{"formula": "monoclinic AsBr2F", "sg": "Cm, #8", "case": "on the lattice of AsFCl2", "xc": "rev-vdW-DF2", "harmonic average of the effective mass of holes over crystal directions [m_e]": 1.394, "G_Hill [GPa]": 5.96, "Young's modulus (Voigt–Reuss–Hill average) [GPa]": 15.97, "ν (Hill average)": 0.340}
{"formula": "tetragonal Be2CdHgSe4", "sg": "I-42m, #121", "xc": "mTASK", "harmonic average of the effective mass of holes over crystal directions [m_e]": 0.356}
{"formula": "orthorhombic C2F3N", "sg": "Cmc2_1, #36", "case": "at 3 GPa", "xc": "r²SCAN", "remark": "doubtful", "harmonic average of the effective mass of holes over crystal directions [m_e]": 7.662}
{"formula": "In3Ga4P6As", "sg": "R3m", "case": "+1% biaxial strain in the (0001) plane", "xc": "r²SCAN", "harmonic average of the effective mass of holes over crystal directions [m_e]": 0.195, "strain energy [meV atom⁻¹]": 2.650, "average of the two in-plane principal stresses (tension taken as positive) [GPa]": 1.741}